Computed values

gallium zinc oxide (amorphous, 1 Ga per 5 Zn), Zn atom (neighbours O at 1.92, 2.00 and 2.09 Å; H at 1.67 Å; nearest metal Zn at 2.87 Å; 1.67 Å from the defect) at an O vacancy holding two H (charge +2; as one H on metal and a hydroxyl; the missing O was bonded to 4 Zn; nearest metals Zn at 1.9 Å, Zn at 1.9 Å, Zn at 2.3 Å, Zn at 2.9 Å and Zn at 3.1 Å); r²SCAN (remark: such values missed their lab check; a learned potential made the glass); quadrupole coupling C_Q of ⁶⁷Zn 19.0 MHz; field-gradient asymmetry η 0.26
gallium zinc oxide (amorphous, 1 Ga per 1 Zn), Zn atom (bonded to 3 O and 2 H; to 4 O without the defect; 1.76 Å from the defect) at an O vacancy holding two H (charge 0; as two H on metals; the missing O was bonded to 2 Ga and 1 Zn; nearest metals Ga at 1.8 Å, Zn at 2.0 Å, Zn at 3.0 Å, Zn at 3.1 Å and Ga at 3.2 Å); LAK on r2SCAN geometries (remark: such values missed their lab check; a learned potential made the glass; includes a lasting rearrangement of the glass); quadrupole coupling C_Q of ⁶⁷Zn 33.9 MHz
amorphous 4:2:3 indium-gallium-zinc oxide, Zn atom (bonded to 3 O and 1 H; to 4 O without the defect; 2.13 Å from the defect) at an O vacancy with one H 2.7 Å away (charge -1; as H on metal; the missing O was bonded to 1 In, 1 Ga and 1 Zn; the metals nearest to the vacant site are Zn at 1.8 Å, In at 1.8 Å, In at 2.8 Å, In at 2.9 Å and Ga at 3.1 Å); HSE06 on r2SCAN geometries (remark: such values missed their lab check; a learned potential made the glass; metals trap two of the electrons, and in HSE06 such forms are almost never as stable as charge +1); quadrupole coupling C_Q of ⁶⁷Zn -48.7 MHz
amorphous In-Zn oxide (In:Zn = 1:5), Zn atom (bonded to 4 O at 1.95 to 1.98 Å), defect-free, quenched sample 6; HSE06 on r2SCAN geometries (remark: such values missed their lab check; a learned potential made the glass); quadrupole coupling C_Q of ⁶⁷Zn 8.3 MHz
amorphous In-Ga-Zn oxide (In:Ga:Zn = 2:1:3), Zn atom (neighbours O at 1.97, 2.02 and 2.04 Å; H at 1.70 Å; nearest metal Zn at 2.99 Å; 1.7 Å from the defect) at two interstitial H from a split H2 (charge 0; as one H on metal and a hydroxyl; the metals nearest to either H are Zn at 1.7 Å, Zn at 1.8 Å, Zn at 2.2 Å, In at 2.6 Å and In at 2.8 Å); r²SCAN (remark: such values missed their lab check; a learned potential made the glass); quadrupole coupling C_Q of ⁶⁷Zn -8.2 MHz; field-gradient asymmetry η 0.70
amorphous 5:1:6 indium-gallium-zinc oxide, Zn atom (bonded to 6 O at 2.01 to 2.44 Å), melt-quench model no. 7, without defects; r²SCAN (remark: such values missed their lab check; a learned potential made the glass); quadrupole coupling C_Q of ⁶⁷Zn -21.4 MHz; field-gradient asymmetry η 0.71
gallium zinc oxide (amorphous, 2 Ga per 1 Zn), Zn atom (bonded to 4 O; 3.97 Å from the defect) at interstitial H (charge -1; as a hydroxyl; nearest metals Ga at 2.5 Å, Zn at 2.5 Å, Zn at 2.5 Å, Ga at 3.0 Å and Ga at 3.0 Å); HSE06 on r2SCAN geometries (remark: such values missed their lab check; a learned potential made the glass; metals trap two of the electrons; includes a lasting rearrangement of the glass); quadrupole coupling C_Q of ⁶⁷Zn -21.8 MHz
amorphous In-Ga-Zn oxide (In:Ga:Zn = 10:1:1), Zn atom (neighbours O at 1.94, 1.94, 1.96 and 2.17 Å; nearest metal In at 2.97 Å; 2.18 Å from the defect) at an O vacancy (charge +2; the missing O was bonded to 2 In and 2 Zn; nearest metals Zn at 2.2 Å, In at 2.3 Å, In at 2.5 Å, Zn at 2.5 Å and In at 3.4 Å); LAK on r2SCAN geometries (remark: such values missed their lab check; a learned potential made the glass); quadrupole coupling C_Q of ⁶⁷Zn 33.3 MHz; field-gradient asymmetry η 0.53
indium zinc oxide (amorphous, 1 In per 2 Zn), Zn atom (bonded to 4 O; 3.26 Å from the defect) at an O vacancy (charge 0; the missing O was bonded to 2 In and 2 Zn; nearest metals Zn at 2.1 Å, Zn at 2.2 Å, In at 2.3 Å, In at 2.6 Å and Zn at 3.3 Å); HSE06 on r2SCAN geometries (remark: such values missed their lab check; a learned potential made the glass); quadrupole coupling C_Q of ⁶⁷Zn 29.2 MHz
gallium zinc oxide (amorphous, 5 Ga per 1 Zn), Zn atom (bonded to 6 O at 1.93 to 2.41 Å), melt-quench model no. 3, without defects; HSE06 on r2SCAN geometries (remark: such values missed their lab check; a learned potential made the glass); quadrupole coupling C_Q of ⁶⁷Zn -22.9 MHz
amorphous 2:1:2 indium-gallium-zinc oxide, Zn atom (bonded to 4 O; 3.54 Å from the defect) at an O vacancy holding one H (charge -1; as H on metal; the missing O was bonded to 1 In, 1 Ga and 1 Zn; nearest metals Ga at 1.8 Å, Zn at 1.9 Å, Zn at 2.5 Å, In at 2.7 Å and Ga at 3.6 Å); HSE06 on r2SCAN geometries (remark: such values missed their lab check; a learned potential made the glass; it may ionize in a larger cell; metals trap two of the electrons, and in HSE06 such forms are almost never as stable as charge +1); quadrupole coupling C_Q of ⁶⁷Zn 26.2 MHz
gallium zinc oxide (amorphous, 1 Ga per 2 Zn), Zn atom (bonded to 4 O; 2.44 Å from the defect) at an O vacancy (charge +2; the missing O was bonded to 1 Ga and 3 Zn; nearest metals Zn at 2.3 Å, Zn at 2.4 Å, Zn at 2.7 Å, Ga at 3.0 Å and Ga at 3.5 Å); r²SCAN (remark: such values missed their lab check; a learned potential made the glass); quadrupole coupling C_Q of ⁶⁷Zn 31.8 MHz; field-gradient asymmetry η 0.38